Calculated properties

Ru_2/SiO2(101) (α-cristobalite, 2.4 OSiMe3 nm⁻², 2.4 OH nm⁻²)
functional: r2SCAN+rVV10
remark: this method missed its lab check; reactions weren't searched for, so a lower one may exist
energy of the surface-bond-breaking configuration relative to the lowest-energy intact configuration: -1.88 eV

4-atom Pt cluster on θ-TaN(0001) terminated by one monolayer of NH in the next N positions
functional: GGA-PBEsol
remark: an idealized termination; the same calculation in r2SCAN+rVV10 missed its lab check; reactions weren't searched for, so a lower one may exist
energy of the surface-bond-breaking configuration relative to the lowest-energy intact configuration: -2.47 eV

3-atom Ni cluster on TiN(111) terminated by a complete NH layer at the positions of the next N layer
functional: r2SCAN+rVV10
remark: an idealized termination; this method missed its lab check; reactions weren't searched for, so a lower one may exist
energy of the surface-bond-breaking configuration relative to the lowest-energy intact configuration: -0.30 eV

a 5-atom Cu cluster on Si(100)-(2×1), with one NH2 and one H on each dimer, and every NH2 on the same side of the row
functional: r2SCAN+rVV10
remark: this method missed its lab check; reactions weren't searched for, so a lower one may exist
energy of the surface-bond-breaking configuration relative to the lowest-energy intact configuration: -0.91 eV